Simulation summary

[HSE06 hybrid DFT] interstitial H near the interface of GeO2 on Ge(001), 6.3 Å into the Ge from interface 1, bonded to 2 Ge at charge +1, bonded to 1 Ge at charge -1 (remark: one site in one model; its depth differs with its charge; this method missed its lab check): Fermi energy relative to the Ge VBM at which charge states +1 and -1 are equally stable = 0.33 eV, E_C − E_t (+1/-1, Ge) = 0.33 eV, Fermi level above the amorphous GeO2 VBM at which charge states +1 and -1 have equal formation energy = 3.86 eV, E_CBM(a-GeO2) − ε(+1/-1) = 1.33 eV
[TASK] near-interface Ge dangling bond backed by three Ge, Al2O3 on Ge(001), 0.3 Å below the upper Al2O3/Ge(001) interface (interface 1), in the Ge (remark: one site in one model; includes a wider rearrangement of the stack; the same calculation in HSE06 failed its lab check on Si and SiC): Fermi energy relative to the Ge VBM at which charge states +1 and -1 are equally stable = 0.69 eV